Q: What does HISS+SOC give for Ga2BAs2Sb (Imm2)?
A: The calculated bandgap energy is 1.50 eV.

Task: estimate the LDA result for Al2NP (R3m) ((0001) plane strained biaxially by -3%).
Answer: calculated bandgap energy 0.00 eV

Task: estimate the HSE06+D3(BJ) result for rhombohedral arsenic tritelluride ((0001) plane strained biaxially by -0.8%).
Answer: calculated bandgap energy 0.32 eV
In the lab, unstrained As2Te3 (amorphous) shows an optical gap of 0.83 eV (298 K, Tauc gap).

Q: What does HSE06 give for Cs2SbF5 (Cmcm)?
A: The calculated bandgap energy is 6.13 eV.

Q: What does HSE06+D3 give for sulfur mononitride (P2_1/c) (remark: doubtful: a label or description may not fit the structure that was computed)?
A: The calculated bandgap energy is 3.60 eV.

Q: What does HSE06 give for TiAgSn (F-43m) (remark: not the ground state)?
A: The calculated bandgap energy is 0.00 eV.

Q: What does r2SCAN give for YZrAs2 (R-3m) (in the YZrP2 lattice)?
A: The calculated bandgap energy is 0.00 eV.

Task: estimate the r2SCAN result for BaSrAg2SbAs (C2/m).
Answer: calculated bandgap energy 0.31 eV